Calculated properties

Task: estimate the r2SCAN result for a vacancy–C defect pair (VO–CSi) in quartz (SiO₂) (space group P3₂21, #154) (spin-polarized, total moment 0 μB at charge state -2 and 1 μB at charge state -3, not the lowest-energy structure but a metastable one at charge state -2) (remark: it has rearranged away from the named sites; an unsure charge correction; other motions may carry the capture; one vibration describes it poorly; from an extrapolated curve; such barriers missed their lab check, and real ones can be far lower).
Answer: Marcus capture barrier (hole capture at charge -3) 1.08 eV

Task: estimate the HSE06 ΔSCF on r2SCAN+rVV10 geometries result for a surface Hf atom (bonded to 6 O, and to N of the adsorbate; 1.5 Å below the adsorbate-free surface's top heavy atom) beside the adsorbed product of the step O-H* + Ta(NMe2)5 → O-Ta(NMe2)4* + HNMe2 on amorphous HfO₂ bearing 6.7 OH groups per square nanometer (at a coverage of 0.84/nm²) (remark: its lab check passed, but had no case like this; one small patch, and a learned potential made the glass; its calibration, in a metal, may not carry over; the product may have lower forms; less sure for a transition metal in a compound).
Answer: core-level Hf 4f7/2 binding energy (from the vacuum level of the adsorbate-free surface, calibrated to one measured line) 21.06 eV